DFT results

| Formula | Case | Method | Remark | Result |
|---|---|---|---|---|
| amorphous porous organosilicate (SiCOH) with a 2:3 molar ratio of methyl groups to silicon (Si₂₇C₁₈O₄₅H₅₄ structural model) | reaction Si-CH3 + CH3OH → Si-OCH3 + CH4 of one molecule with one Si-CH3 bond, 1.84 Å bond selected for a low-energy activated complex, first shell of 3 O and 1 C for the attacked Si, 3 H and 1 Si for the leaving C, Si–C–neighbor angles 110°, 111°, 111° | transition-state theory on r2SCAN+rVV10 | not checked against measurements; the glass is a bond-switching model; no tunnelling or back reaction | base-10 logarithm of the ZPE-inclusive rate prefactor in s⁻¹ at 25 °C 13.7; log10 rate coefficient (s⁻¹, molecule already at the bond, 400 °C) -2.5; log10 of the number of reactions per bond per second at 400 °C when equilibrated with the gas at 1 bar -6.1; base-10 logarithm of the ZPE-inclusive rate prefactor in s⁻¹ at 400 °C 12.6; log10 rate coefficient (s⁻¹, molecule already at the bond, 900 °C) 3.6; log10 of the number of reactions per bond per second at 900 °C when equilibrated with the gas at 1 bar -1.2 |
| ZnSnO₃ glass | reaction Sn-O + NH3 → Sn-NH2 + H-O of one molecule with one Sn-O bond, one typical bond, r(Sn–O) = 2.04 Å, CN(attacked Sn) = 6 O, CN(leaving O) = 2 Sn + 1 Zn, θ at O = 127°, 128° relative to the bond | transition-state theory on r2SCAN+rVV10 | not checked against measurements; a learned potential made the glass; other bonds change too; includes the molecule's move from another atom, where it may react more easily; rough, as the saddle's unstable mode wasn't resolved; a higher saddle may lie on the way; no tunnelling or back reaction | base-10 logarithm of the ZPE-inclusive rate prefactor in s⁻¹ at 25 °C 13.7; base-10 logarithm of the ZPE-inclusive rate prefactor in s⁻¹ at 400 °C 13.2; base-10 logarithm of the ZPE-inclusive rate prefactor in s⁻¹ at 900 °C 13.0 |
| silicon-rich hydrogenated amorphous silicon nitride (SiN:H) with 13% H (modelled as Si52N56H16) | reaction Si-Si + NH3 → Si-NH2 + H-Si of one molecule with one Si-Si bond, at one 2.36 Å bond picked as typical, with the attacked Si bonded to 1 H, 2 N and 1 Si, and the leaving Si to 3 N and 1 Si at angles of 104°, 107° and 116° to the bond | transition-state theory on r2SCAN+rVV10 | not checked against measurements; the glass is a bond-switching model; no tunnelling or back reaction | base-10 logarithm of the ZPE-inclusive rate prefactor in s⁻¹ at 900 °C 13.6 |
| hydrogenated amorphous SiC with 42 atomic percent hydrogen (simulated as Si₄₀C₄₄H₆₀) | reaction Si-C + CH3OH → Si-OCH3 + H-C of one molecule with one Si-C bond, one 1.91 Å Si–C bond chosen for a low transition state, attacked Si bonded to 1 H and 3 C, leaving C bonded to 1 H and 3 Si at 101°, 103° and 131° to the bond | transition-state theory on r2SCAN+rVV10 | not checked against measurements; the glass is a bond-switching model; no tunnelling or back reaction | base-10 logarithm of the ZPE-inclusive rate prefactor in s⁻¹ at 25 °C 12.9; log10 rate coefficient (s⁻¹, molecule already at the bond, 400 °C) 4.5; log10 of the number of reactions per bond per second at 400 °C when equilibrated with the gas at 1 bar -7.1; base-10 logarithm of the ZPE-inclusive rate prefactor in s⁻¹ at 400 °C 12.5; log10 rate coefficient (s⁻¹, molecule already at the bond, 900 °C) 7.8; log10 of the number of reactions per bond per second at 900 °C when equilibrated with the gas at 1 bar -2.6 |
| amorphous GeSe2 | reaction Ge-Se + NH3 → Ge-NH2 + H-Se of one molecule with one Ge-Se bond, at one 2.37 Å bond picked for a low transition state, with the attacked Ge bonded to 4 Se, and the leaving Se to 2 Ge at an angle of 101° to the bond | transition-state theory on r2SCAN+rVV10 | not checked against measurements; a learned potential made the glass; a higher saddle may lie on the way; no tunnelling or back reaction | base-10 logarithm of the ZPE-inclusive rate prefactor in s⁻¹ at 900 °C 14.0 |
| GeSe glass | reaction Ge-Se + NH3 → Ge-NH2 + H-Se of one molecule with one Ge-Se bond, single 2.5 Å bond picked for low TS energy, attacked Ge 2-fold coordinated by Se, leaving Se 2-fold coordinated by Ge, bond angle at that Se 93° | transition-state theory on r2SCAN+rVV10 | not checked against measurements; a learned potential made the glass; the attacked bond doesn't fully break; no tunnelling or back reaction | base-10 logarithm of the ZPE-inclusive rate prefactor in s⁻¹ at 900 °C 13.9 |